DFT results

crystal, symmetry, system, functional, remark, surface energy [J/m²]
cubic IrPTe(0 0 1) slab, P2₁3, 12.0 Å slab, r2SCAN, -, 1.20
rhombohedral TaNbC₂(112̄0) slab, R3m, 9.3 Å slab, N12, doubtful: it includes the strain energy of another functional's geometry, 3.55
tetragonal NaPdTl₂F₆(1 0 0) slab, I4/mmm, 8.9 Å slab, r²SCAN+SOC, doubtful: it includes the strain energy of another functional's geometry, 0.36
monoclinic Ti₂VC₂(0 0 1) slab, C2/m, 16.6 Å slab, PBEsol, -, 2.74
orthorhombic Zr₂TiIr₂In₃(0 1 0) slab, Amm2, 6.4 Å slab, PBEsol, -, 2.04
Ir3Co4Pt, P4mm, "(110) surface, 5.6 Å film", r2SCAN, -, 2.56
Ag7Zn2Ga2, Imm2, "(010) surface, 11.7 Å film", PET-OMAD-S (machine-learned potential), -, 0.92
hexagonal Mg₂Ga(101̄0) slab, P6̄2m, 14.0 Å slab, r2SCAN, -, 0.69
tetragonal Sc₄PdAg₃(1 1 0) slab, P4/mmm, 9.4 Å slab, HSE03, doubtful: it includes the strain energy of another functional's geometry, 1.19
tetragonal Cu₈As(1 1 0) slab, I4/mmm, 10.8 Å slab, MACE-MPA-0 (machine-learned potential), -, 1.58
orthorhombic YScSb₂(0 1 0) slab, Pmmn, 12.0 Å slab, HSE06, doubtful: it includes the strain energy of another functional's geometry, 0.55
TiIrAl2, I-4m2, "(100) surface, 5.8 Å film", PBEsol, -, 2.04
Pd2Ge3, Pnma, "(001) surface, 9.5 Å film", PET-OMat-S (machine-learned potential), -, 0.86
monoclinic NaAsS₂(0 0 1) slab, C2/c, 5.5 Å slab, rSCAN, doubtful: it includes the strain energy of another functional's geometry, 0.13
Hf2Pd3Ag, P4mm, "(110) surface, 4.8 Å film", r2SCAN, -, 1.60
FePd4, I4/m, "(110) surface, 4.3 Å film", optPBE-vdW, doubtful: it includes the strain energy of another functional's geometry, 1.83